First-principles data

AlTi2LaC in P4/mmm, #123 by PET-OMat-S (machine-learned potential) → cell volume per atom 19.1 Å^3/atom
AlCu2Ba in R-3m, #166 by PET-MAD-S 1.6 (machine-learned potential) → cell volume per atom 23.1 Å^3/atom
FeRbSe2 in I-4m2, #119 by DFT (LDA) (remark: not the ground state; doubtful) → cell volume per atom 23.4 Å^3/atom
MoBiSr4H4 in Cmmm, #65 by MACE-MPA-0 (machine-learned potential) → cell volume per atom 23.2 Å^3/atom
Ag2ZnSiSe4 in I-4 by DFT-HSE06 → cell volume per atom 24.4 Å^3/atom
Ba2ScAgO4 in P4/mmm by DFT-PBEsol → cell volume per atom 17.5 Å^3/atom
GaAg3Ca in I4mm, #107 by r²SCAN+SOC → cell volume per atom 20.9 Å^3/atom
CdSiN2 in R-3m by DFT (LDA) → cell volume per atom 14.6 Å^3/atom